Computed values

1. SiO<sub>2</sub>/Si<sub>0.75</sub>Ge<sub>0.25</sub>(110) interface with the Si<sub>0.75</sub>Ge<sub>0.25</sub> strained to Si, Si dangling bond (backed by three Si, a centre of the Pb family) near the interface, 0.9 Å into the Si0.75Ge0.25 from interface 1, total charge 0, reaction: Si• + HF → Si-F + H: HISS (remark: one path at one site in one model; not checked against measurements) energy of the separated products relative to the separated reactants 0.23 eV
2. Si dangling bond with two N and one O back bonds near the Si(001)/Si<sub>2</sub>N<sub>2</sub>O interface, 3.4 Å into the amorphous Si2N2O from interface 2, total charge 0, reaction: Si• + H2 → Si-H + H: DFT-HSE06 (remark: one path at one site in one model; an end point may not be fully relaxed; not checked against measurements) energy of the separated products relative to the separated reactants 0.84 eV
3. a Ga dangling bond (backed by two As and one O) near the interface of Al2O3 on cation-terminated In0.5Ga0.5As(001), 0.5 Å into the In0.5Ga0.5As from interface 2, the lower cation-terminated (001) face of In0.5Ga0.5As against Al2O3, total charge 0, reaction: Ga• + HF → Ga-F + H: LC-ωPBE (remark: one path at one site in one model; not checked against measurements) energy of the separated products relative to the separated reactants 0.16 eV
4. •N≡Al3 center near the interface of Al<sub>2</sub>O<sub>3</sub> on Al<sub>0.25</sub>Ga<sub>0.75</sub>N(0001), 1.1 Å into the Al0.25Ga0.75N from interface 2, the N face, (000-1), of Al0.25Ga0.75N against Al2O3, total charge 0, reaction: N• + H2 → N-H + H: LC-ωPBE (remark: one path at one site in one model; not checked against measurements) energy of the separated products relative to the separated reactants -0.39 eV
5. near-interfacial In DB backed by one O and two As in the HfO<sub>2</sub>/InAs(001) heterostructure (In-terminated substrate), 0.3 Å into the InAs from interface 1, the upper cation-terminated (001) face of InAs against HfO2, total charge 0, reaction: In• + HCl → In-Cl + H: DFT-r2SCAN (remark: one path at one site in one model; not checked against measurements) energy of the separated products relative to the separated reactants 1.04 eV
6. Si dangling bond back-bonded to three Si atoms near the HfO<sub>2</sub>/Si(001) interface, 0.6 Å into the Si from interface 1, the upper (001) face of Si against HfO2, total charge 0, reaction: Si• + HCl → Si-Cl + H: DFT-HSE06 (remark: one path at one site in one model; the bonds that change differ from those named; not checked against measurements) energy of the separated products relative to the separated reactants 1.51 eV
7. a Ge dangling bond (backed by two Ge and one Si) near the interface of SiO2 on relaxed Si0.25Ge0.75(001), 0.5 Å into the Si0.25Ge0.75 from interface 2, total charge 0, reaction: Ge• + HF → Ge-F + H: r2SCAN+rVV10 (remark: one path at one site in one model; not checked against measurements) energy of the separated products relative to the separated reactants 0.95 eV
8. a Ga dangling bond (backed by three N) near the interface of Si3N4 on the polar faces of GaN, 0.6 Å into the GaN from interface 1, the Ga face, (0001), of GaN against Si3N4, total charge 0, reaction: Ga• + H2 → Ga-H + H: HISS (remark: one path at one site in one model; not checked against measurements) energy of the separated products relative to the separated reactants 1.06 eV
9. Ga DB backed by three N atoms near the GaN(0001)/HfO<sub>2</sub> interface, 0.7 Å into the GaN from interface 1, the Ga face, (0001), of GaN against HfO2, total charge 0, reaction: Ga• + HF → Ga-F + H: LC-ωPBE (remark: one path at one site in one model; not checked against measurements) energy of the separated products relative to the separated reactants -0.08 eV
10. threefold-coordinated Ga with a dangling bond, bonded to two As and one O, near the interface of Al<sub>2</sub>O<sub>3</sub> on the Ga-terminated GaAs(001) surface, 0.5 Å into the GaAs from interface 2, the lower cation-terminated (001) face of GaAs against Al2O3, total charge 0, reaction: Ga• + HCl → Ga-Cl + H: DFT-HSE06 (remark: one path at one site in one model; an end point may not be fully relaxed; may include a change elsewhere in the stack; not checked against measurements) energy of the separated products relative to the separated reactants 0.92 eV